{"compound": "monoclinic AsTe2", "space_group": "C2/m, no. 12", "method": "r2SCAN+D4", "crystal density [g/cm^3]": 6.14, "E_compound − E_competing phases [meV/atom]": 60, "electronic density of states at the Fermi level N(E_F) [per eV per atom]": 0.37}
{"compound": "trigonal Ca3Ag2Zn2P4", "space_group": "P-3m1, no. 164", "method": "r²SCAN", "crystal density [g/cm^3]": 4.40, "E_compound − E_competing phases [meV/atom]": 42, "cohesive energy [eV atom⁻¹]": 3.41}
{"compound": "GdInO3", "space_group": "P63cm", "method": "r²SCAN", "crystal density [g/cm^3]": 7.38, "E_compound − E_competing phases [meV/atom]": -5, "cohesive energy [eV atom⁻¹]": 5.77}
{"compound": "monoclinic PrTa3O9", "space_group": "P2_1/m, no. 11", "method": "r²SCAN", "crystal density [g/cm^3]": 8.73, "E_compound − E_competing phases [meV/atom]": -3}
{"compound": "Ho5GaS4", "space_group": "I4/m", "method": "r²SCAN", "crystal density [g/cm^3]": 7.90, "E_compound − E_competing phases [meV/atom]": -4, "electronic density of states at the Fermi level N(E_F) [per eV per atom]": 0.27}
{"compound": "orthorhombic Nd3BiTe2", "space_group": "Cmmm, no. 65", "method": "r2SCAN+rVV10", "crystal density [g/cm^3]": 7.66, "E_compound − E_competing phases [meV/atom]": 0, "electronic density of states at the Fermi level N(E_F) [per eV per atom]": 0.49}
{"compound": "MgZn2Te2S", "space_group": "Imm2", "method": "r2SCAN+rVV10", "crystal density [g/cm^3]": 4.65, "E_compound − E_competing phases [meV/atom]": 74, "cohesive energy [eV atom⁻¹]": 3.06}
{"compound": "orthorhombic Ba2VS4", "space_group": "Pnma, no. 62", "method": "r2SCAN+rVV10", "crystal density [g/cm^3]": 4.08, "E_compound − E_competing phases [meV/atom]": 13, "cohesive energy [eV atom⁻¹]": 5.01, "electronic density of states at the Fermi level N(E_F) [per eV per atom]": 0.26}